## LiCuSnTe2 (#62)
r²SCAN+rVV10 results
calculated direct band gap: 1.20 eV

## InCrS2 (#13)
r2SCAN meta-GGA results
atomic volume: 20.3 Å³/atom

## FeGeSi30 (P1), (001) surface, no spin
r2SCAN meta-GGA results
E_surf: 1.45 J m⁻²

## Li4Ta7TeO22 (#148)
r²SCANh results
calculated direct band gap: 2.93 eV
calculated band-gap energy (incl. SOC): 2.64 eV
mass per unit volume: 7.21 g/cm³
ΔE vs. competing phases: 45 meV per atom

## AgCuBeGeTe4 (#82)
HSE06 hybrid DFT results
heat of formation: -0.26 eV/atom

## Li2InGaSi2Te2Se6 (P1)
derived from HSE06, and from the study of doping limits (r²SCAN+rVV10, against HSE06's band edges) results
doping-limit window width: 0.71 eV

## Cr3Be3C (Fd-3m)
r2SCAN meta-GGA results
max. atomic moment: 1.65 μ_B
magnetization: 0.00 T
unsigned degree of spin polarisation at EF: 0.00 %
energy by which FM order is favored over the best competing order: -66 meV per magnetic atom

## CsTh2As2P(0001) (#164)
r2SCAN meta-GGA results
E_surf: 0.39 J m⁻²

## BaSrTiO4 (#129)
HSE06 hybrid DFT results
heat of formation: -3.12 eV/atom
measured: BaSrTiO4 (phase not stated): formation enthalpy -2276.1 kJ/mol

## Ta3B4As(0001) (#187)
r2SCAN meta-GGA results
remark: on the Ta side of (0001), next to Ta
r²SCAN barrier height ΔE‡ for dissociating adsorbed H2O: 0.46 eV
H2O dissociation TS energy (r2SCAN): -0.34 eV
E_ads(dissociated H2O, adjacent fragments, r2SCAN): -2.59 eV

## RaSr2Ge2Si2Se (#108), neutral selenium vacancy, selenium-rich environment
r²SCAN+rVV10 results
formation energy E_f: 4.50 eV

## KSc4S6 (#10), spin polarisation off
r2SCAN meta-GGA results
calculated Eg: 0.00 eV